Computed values

* interstitial F in a stack of orthorhombic Hf0.5Zr0.5O2 between TiN(111) electrodes, 1.1 Å from the electrode's outer plane at interface 1, 6.3×10¹³ per cm²: PBEsol (remark: one site in one model) electron transfer to the electrode from the defect (QTAIM/Bader), number of electrons -0.47, Bader charge of the F atom -0.81 e
* substitutional Cl_O in the a-Al2O3-based stack between Mo(110) electrodes, O excess 6.2 nm⁻², 1.5 Å from the electrode's outer plane at interface 1, at a site bonded to 1 Al + 3 Mo, 8.9×10¹³ per cm²: HSE06 (remark: one site in one model) electron transfer to the electrode from the defect (QTAIM/Bader), number of electrons 0.50, Bader charge of the Cl atom -0.71 e
* O vacancy in an a-HfO2 stack contacted on both sides by TiN(001) electrodes, 4.3 Å from the electrode's outer plane at interface 1, in the amorphous HfO2, at a site bonded to 2 Hf, 8.6×10¹³ per cm²: LAK (remark: one site in one model; only metastable here) electron transfer to the electrode from the defect (QTAIM/Bader), number of electrons 0.01
* interstitial O in a TiN(001)/a-ZrO2/TiN(001) stack, 2.0 Å from the electrode's outer plane at interface 2, 8.6×10¹³ per cm²: LAK (remark: one site in one model; the defect moves or rebonds away from this site) electron transfer to the electrode from the defect (QTAIM/Bader), number of electrons -0.21, Bader charge of the O atom -1.35 e